DFT results

DFT (PBEsol) run on Fe6PtCo [P4/mmm], ε_biax = -1.5% in the (110) plane finished: strain component in the direction normal to (110) = 2.006 %
DFT (PBEsol) run on HfCoNiSi2 [I-4m2], ε_biax = +3.6% in the (110) plane finished: strain component in the direction normal to (110) = -2.470 %